Simulation summary

With HSE06, we obtain for V6RuPd (space group Pm-3) a N(E) within ~0.2 eV of E_F of 0.435 states/eV per atom.
Calculations on Mg2NiCu3 (space group R-3m) with LAK yield a N(E) within ~0.2 eV of E_F of 0.342 states/eV per atom.